Crystal & Symmetry & Method & Volume [Å³/atom] \\
\hline
SrS3 & Aea2, no. 41 & r2SCAN & 25.2 \\